Simulation summary

| formula | symmetry | case | functional | remark | formation energy [eV/atom] |
|---|---|---|---|---|---|
| Mn2CuIn | F-43m | - | SevenNet-l3i5 (machine-learned potential) | - | 0.3 |
| Hf6CuTe2 | P-62m | - | r2SCAN meta-GGA | - | -0.4 |
| ordered In0.5Ga0.5P0.5Sb0.5 | P3m1 | - | DFT-LDA | - | -0.2 |
| NiAg2In3 | P3m1 | - | BLYP | doubtful: it includes the strain energy of another functional's geometry | 0.3 |
| Hg2Mg4S3Se3 | P3m1 | - | r2SCAN meta-GGA | - | -1.1 |
| Cr2Ir3 | I4/mmm | - | DFT (PBEsol) | - | -0.2 |
| SrYAgSe3 | Cmcm | - | r2SCAN meta-GGA | - | -1.8 |
| Sr4ZnSi3 | Pmm2 | - | r2SCAN meta-GGA | - | -0.5 |
| TaAg8 | I4/mmm | - | r2SCAN meta-GGA | - | 0.2 |
| BiTe2Cl4 | P-1 | - | rev-vdW-DF2 | - | -0.8 |
| Ca2HgO3 | P-3m1 | - | SevenNet-0+D3(BJ) (machine-learned potential) | - | -2.2 |
| Y2ZnIn | P4/mmm | - | AM05 | doubtful: it includes the strain energy of another functional's geometry | -0.5 |
| ScZr2Rh4Zn | R-3m | - | DFT-LDA | doubtful: it includes the strain energy of another functional's geometry | -0.8 |
| RuNi2Al3 | P-3m1 | - | DFT (PBEsol) | - | -0.7 |
| Pt7Ni | I4/mmm | - | DFT (PBEsol) | not the ground state | 0.0 |
| Sc8AsP5Se2 | Immm | - | DFT (PBEsol) | - | -1.6 |
| MoWSi2C4 | P3m1 | - | r2SCAN-L | - | 0.1 |
| Hf4N3 | R-3m | - | DFT (PBEsol) | - | -1.7 |
| ordered Sc0.2In0.6Al0.2N | Imm2 | - | r2SCAN+SOC | - | -0.7 |
| Ta2MoSi2C5 | P3m1 | P3m1 order with 36% unlike pairs | PET-OMAD-S (machine-learned potential) | - | 0.1 |
| Ba3Ga4Si2 | C2/m | - | DFT (PBEsol) | - | -0.5 |
| Ti3Co2Al3 | P-62m | - | r2SCAN meta-GGA | - | -0.4 |
| Hf3S3Se2Te | P3m1 | - | r2SCAN+D3(BJ) | - | -1.6 |
| Cr4AgHgSe8 | F-43m | - | optPBE-vdW | - | -0.4 |
| ordered Bi2Te1.5S1.5 | Cm | - | r2SCAN+D3(BJ) | - | -0.3 |
| YSi2 | P6/mmm | - | DFT (PBEsol) | - | -0.6 |
| SnPt3S8 | P-3m1 | - | HSE06+D3(BJ) | doubtful: it includes the strain energy of another functional's geometry | -0.5 |
| BaMnWO6 | P312 | - | WC | doubtful: it includes the strain energy of another functional's geometry | -2.3 |
| RbNa2MnO4 | I-4 | - | r2SCAN meta-GGA | - | -1.8 |
| C8H8O2Te2 | P-1 | - | r2SCAN+D3(BJ) | - | -0.1 |
| LaPdCuGa | R3m | - | HSE06 hybrid DFT | - | -0.7 |
| HfTi2Cr2N5 | R3m | R3m-type order, 10% pairs of dissimilar atoms | r2SCAN meta-GGA | not the ground state; doubtful | -1.4 |